Simulation summary

When a surface Al atom (bonded to 9 Al, and to F of the adsorbate; 0.2 Å above the adsorbate-free surface's top heavy atom) beside intact adsorbed WF6 on bare (111)-oriented aluminum surface (0.91 nm⁻² coverage) is calculated with r²SCAN+rVV10 (remark: partly dissociated, with a bond stretched by over 18%; at best metastable, as a reacted form is lower), the min. Al-Al bond distance is 2.77 angstrom, the largest bond length d(Al–Al) is 2.93 angstrom and the Al(surface)-F(adsorbate) bond distance is 1.80 angstrom.